Calculated properties

Calculations on the elementary step Si₂H₆_ad → 2 SiH₃_ad on Ru(0001) with a Cl precoverage of 5.9 × 10¹⁴ atoms/cm² (1.02 nm² cell) with harmonic transition-state theory on rev-vdW-DF2 (remark: this method missed its lab check on clean surfaces' barriers; an adsorbate has partly split; it may split as it lands; the barrier may be too low, as DFT didn't follow the whole path) yield a log10 kf(200 °C) in s⁻¹ of 8.1, a log10 kf(300 °C) in s⁻¹ of 8.9 and a log10 kf(400 °C) in s⁻¹ of 9.4.
With harmonic transition-state theory on optB88-vdW//rev-vdW-DF2, we obtain for the bond-breaking step that turns adsorbed Al(C₂H₅)₂Cl into adsorbed Al(C₂H₅)₂ plus chlorine adatom on Al/Ru-terminated RuAl(110) (remark: the same calculation in rev-vdW-DF2 missed its lab check on barriers) a log10 kf(200 °C) in s⁻¹ of 10.4, a log10 kf(300 °C) in s⁻¹ of 10.9, a log10 kf(400 °C) in s⁻¹ of 11.2, a log10 of the reverse rate constant in s⁻¹ at 300 °C, per site at unit coverages of 11.6 and a base-10 logarithm of the reactive sticking coefficient at 300 °C of 0.0.
With harmonic transition-state theory on RPBE//rev-vdW-DF2, we obtain for the reaction NiCl* → Ni* + Cl* on Al-terminated Ni2Al3(10-11) a log10 kf(200 °C) in s⁻¹ of 8.9, a log10 kf(300 °C) in s⁻¹ of 9.5, a log10 kf(400 °C) in s⁻¹ of 10.0 and a log10 of the reverse rate constant in s⁻¹ at 300 °C, per site at unit coverages of 10.5.
With harmonic transition-state theory on optB88-vdW//rev-vdW-DF2, we obtain for Mo(C₆H₆)₂* → Mo(C₆H₆)* + C₆H₆* on silicon-terminated tetragonal MoSi₂(112) with 3.6 preadsorbed N(CH₃)₂/nm² (1.65 nm² cell) (remark: the same calculation in rev-vdW-DF2 missed its lab check on clean surfaces' barriers; the barrier may be too high, as the path starts above the reactants' lowest state; only an estimate, as no saddle converged; may be too fast, as any rise to the separated fragments isn't counted) a log10 kf(200 °C) in s⁻¹ of -10.4, a log10 kf(300 °C) in s⁻¹ of -6.3, a log10 kf(400 °C) in s⁻¹ of -3.5 and a log10 of the unblocked reaction probability per gas-surface encounter at 300 °C (no blocking by the layer) of -15.1.
With harmonic transition-state theory on r²SCAN+rVV10//rev-vdW-DF2, we obtain for *N₂O → *NO + *N on Mo(110) predosed with chlorine to 8.9 atoms nm⁻² (1.12 nm² cell) (remark: the same calculation in rev-vdW-DF2 missed its lab check on clean surfaces' barriers; the layer rearranges into a higher form than its reference, and a lower one may exist; an adsorbed state may be short-lived) a log10 kf(200 °C) in s⁻¹ of 7.4, a log10 kf(300 °C) in s⁻¹ of 8.4 and a log10 kf(400 °C) in s⁻¹ of 9.1.
Calculations on the reaction N2H4* + I* → NH2NH* + HI* on N-terminated ε-TaN(10-11) with harmonic transition-state theory on rev-vdW-DF2 (remark: this method missed its lab check on barriers) yield a log10 k_fwd (s⁻¹ per site, unit coverages) at 200 °C of -2.0, a log10 k_fwd (s⁻¹ per site, unit coverages) at 300 °C of 0.6, a log10 k_fwd (s⁻¹ per site, unit coverages) at 400 °C of 2.5 and a log10 of the reverse rate constant in s⁻¹ at 300 °C, per site at unit coverages of 8.1.
Calculations on the reaction CH3OH* → CH2OH* + H* on Rh(211) precovered with 1.7 (EtCp) per nm² (1.78 nm² cell) with harmonic transition-state theory on RPBE//rev-vdW-DF2 yield a log10 kf(200 °C) in s⁻¹ of 5.4, a log10 kf(300 °C) in s⁻¹ of 6.5, a log10 kf(400 °C) in s⁻¹ of 7.3 and a log10 of the reverse rate constant in s⁻¹ at 300 °C, per site at unit coverages of 5.4.
Calculations on the reaction cyclo[C(CH3)(Si)CHCHCHCH]* → (MeCp)* + Si* on Sc/Si-terminated ScSi(010) (axes c < a < b) with harmonic transition-state theory on rev-vdW-DF2 (remark: this method missed its lab check on barriers) yield a log10 kf(200 °C) in s⁻¹ of 10.7, a log10 kf(300 °C) in s⁻¹ of 11.0, a log10 kf(400 °C) in s⁻¹ of 11.2 and a log10 of the reverse rate constant in s⁻¹ at 300 °C, per site at unit coverages of -2.9.
With harmonic transition-state theory on RPBE//rev-vdW-DF2, we obtain for the reaction Ni(acac)2* → Ni(CH3C(O)CHC(CH2)O)(acac)* + H* on Ni/Si-terminated NiSi(111) precovered with 5.2 Cl per nm² (1.54 nm² cell, acac: acetylacetonate) (remark: the layer rearranges into a higher form than its reference, and a lower one may exist; the search may have missed a lower arrangement of the layer; may be too fast, as any rise to the separated fragments isn't counted; the reactant is unbound in this method, so this means little) a log10 kf(200 °C) in s⁻¹ of -1.0, a log10 kf(300 °C) in s⁻¹ of 1.4 and a log10 kf(400 °C) in s⁻¹ of 3.1.
Calculations on the reaction dmap* → CH3N(CH3)CH2C(CH3)O* + H* on Al/Ni-terminated NiAl(110) precovered with 2.4 dmap per nm² (1.64 nm² cell, dmap: 1-dimethylamino-2-propoxide) with harmonic transition-state theory on rev-vdW-DF2 (remark: this method missed its lab check on clean surfaces' barriers; the layer rearranges into a higher form than its reference, and a lower one may exist; the layer has a lower arrangement that the search missed) yield a log10 kf(200 °C) in s⁻¹ of 2.3, a log10 kf(300 °C) in s⁻¹ of 3.9 and a log10 kf(400 °C) in s⁻¹ of 5.1.
Calculations on the reaction Rh(cyclo[CCHCHCHCH])(C2H4)2* → Rh(C2H4)2* + cyclo[CCHCHCHCH]* on Si-terminated MnP-type RhSi(011) (axes b < a < c) with harmonic transition-state theory on RPBE//rev-vdW-DF2 (remark: an adsorbate's ring lies on the surface, and has nearly left its metal; the saddle has no imaginary mode on a rigid slab; the barrier may be too low, as DFT didn't follow the whole path) yield a log10 kf(200 °C) in s⁻¹ of 2.9, a log10 kf(300 °C) in s⁻¹ of 4.5 and a log10 kf(400 °C) in s⁻¹ of 5.7.
Calculations on the surface reaction Ir(CH₂CHCH₂)₂(ads) + O(ads) → Ir(CH₂CHCH₂)(ads) + CH₂CH(CH₂)O(ads) on Ir(111) with harmonic transition-state theory on RPBE//rev-vdW-DF2 (remark: the saddle is only one stage's, and another may be higher; a lower path, on which other bonds change too, may exist; the barrier may be far too high, as the path may not begin at the reactant's lowest pose; DFT didn't follow the whole path) yield a log10 k_fwd (s⁻¹ per site, unit coverages) at 200 °C of -4.2, a log10 k_fwd (s⁻¹ per site, unit coverages) at 300 °C of -1.1, a log10 k_fwd (s⁻¹ per site, unit coverages) at 400 °C of 1.1 and a log10 of the reverse rate constant in s⁻¹ at 300 °C, per site at unit coverages of -2.1.